## monoclinic ordered PdGe0.25Si0.75 (Pm), -3% equibiaxial strain in (010), other strain components zero
PBE results
density of states N(E) averaged over approximately E_F ± 0.2 eV: 0.232 states/eV per atom
strain energy per atom: 29.55 meV per atom
mean biaxial stress (tension positive): -11.05 GPa

## Mo2N (R-3m)
PBEsol results
density of states N(E) averaged over approximately E_F ± 0.2 eV: 0.564 states/eV per atom
Fermi velocity averaged over the Fermi surface: 4.132 10⁵ m/s

## trigonal ordered GeS1.5Se0.5 (P3m1)
PBE results
density of states N(E) averaged over approximately E_F ± 0.2 eV: 0.150 states/eV per atom

## trigonal HfNbWC3 (P3m1), same cell size and shape as TaNbWC3
SCAN results
density of states N(E) averaged over approximately E_F ± 0.2 eV: 0.327 states/eV per atom

## trigonal Si3CGe2 (P3m1)
GFN1-xTB (tight binding) results
density of states N(E) averaged over approximately E_F ± 0.2 eV: 0.073 states/eV per atom

## orthorhombic ordered W0.5Mo0.5 (Cmmm), -3.6% equibiaxial strain in (001), other strain components zero
RPBE results
density of states N(E) averaged over approximately E_F ± 0.2 eV: 0.545 states/eV per atom
strain energy per atom: 91.15 meV per atom
mean biaxial stress (tension positive): -27.12 GPa

## orthorhombic NbWGeSi3 (Amm2), +2.4% biaxial strain parallel to (100)
rev-vdW-DF2 results
density of states N(E) averaged over approximately E_F ± 0.2 eV: 0.281 states/eV per atom

## AgF (Pm-3m), -1% biaxial strain in the (001) plane
LDA results
remark: doubtful
density of states N(E) averaged over approximately E_F ± 0.2 eV: 0.148 states/eV per atom

## Ti2CO2 (I4/mmm), at 6 GPa
LDA results
remark: doubtful
density of states N(E) averaged over approximately E_F ± 0.2 eV: 0.144 states/eV per atom

## rhombohedral Mo3C2P (R32)
PBEsol results
density of states N(E) averaged over approximately E_F ± 0.2 eV: 0.289 states/eV per atom

## ZnGeN2 (P-6m2), on the lattice of ZnSiN2
PBE results
density of states N(E) averaged over approximately E_F ± 0.2 eV: 0.277 states/eV per atom
Fermi velocity averaged over the Fermi surface: 4.306 10⁵ m/s

## monoclinic CoPt3GeSi3 (Pm), +2% biaxial strain parallel to (010)
PBE results
density of states N(E) averaged over approximately E_F ± 0.2 eV: 0.306 states/eV per atom
strain energy per atom: 7.956 meV per atom
mean biaxial stress (tension positive): 4.224 GPa

## MnFeCo6 (P4/mmm), -1.2% biaxial strain in the (100) plane
PBEsol results
density of states N(E) averaged over approximately E_F ± 0.2 eV: 1.508 states/eV per atom
largest local magnetic moment (spin contribution): 2.298 μ_B
mean biaxial stress (tension positive): -2.778 GPa

## orthorhombic PbPt2O3 (Cmmm)
LDA results
density of states N(E) averaged over approximately E_F ± 0.2 eV: 0.486 states/eV per atom

## rhombohedral Co3Sn2Te2 (R-3m)
PBEsol results
density of states N(E) averaged over approximately E_F ± 0.2 eV: 0.780 states/eV per atom

## In4GaAsSb4 (R-3m), at 1 GPa
r2SCAN results
density of states N(E) averaged over approximately E_F ± 0.2 eV: 0.574 states/eV per atom